Q: What does HSE06 give for HfWRuC (hafnium tungsten ruthenium carbide) in No. 187?
A: The density of states within about 0.4 eV of the Fermi energy is 0.402 states/eV per atom.

Q: What does r²SCAN give for Li at the Mg position in MgNi$_2$Cu$_3$ intermetallic in No. 191 (1-in-6 replacement)?
A: The density of states within about 0.4 eV of the Fermi energy is 0.736 states/eV per atom.